Calculated properties

Task: estimate the r2SCAN ΔSCF result for non-crystalline In–Ga–Zn oxide with [In]:[Ga]:[Zn] = 1:4:1 (pristine, quenched model 6) (remark: such values missed their lab check; a learned potential made the glass).
Answer: mean O 1s − In 3d core-level binding energy difference minus that of crystalline In$_{2}$O$_{3}$ 0.31 eV, shift in the mean binding-energy separation (O 1s minus Ga 2p) with respect to crystalline β-Ga$_{2}$O$_{3}$ -0.11 eV and mean O 1s − Zn 2p core-level binding energy difference minus that of crystalline ZnO -0.10 eV